compound & system & functional & remark & Co 2p3/2 core-level binding energy relative to E$_F$ (calibrated against one experimental peak) [eV] \\
\hline
cobalt (0001) bearing a complete H adlayer in the fcc positions & surface Co atom (bonded to 3 H and 9 Co; level with the surface's top heavy atom; one of 16 alike) & PBEsol ΔSCF on r2SCAN+rVV10 geometries & its calibration, in a metal, may not carry over; about the mean of a spin-split line & 778.29 \\
Si-terminated bare CoSi$_2$(111) surface (outermost trilayer Si-Co-Si) & surface Co atom (bonded to H and 7 Si; 0.6 Å below the adsorbate-free surface's top heavy atom) beside reacted H2Se (split into HSe (on Co and Si) and H (on Co)), at a coverage of 0.91/nm² & r2SCAN ΔSCF on r2SCAN+rVV10 geometries & its lab check passed, but had no case like this; its calibration, in a metal, may not carry over; other products may be lower & 778.56 \\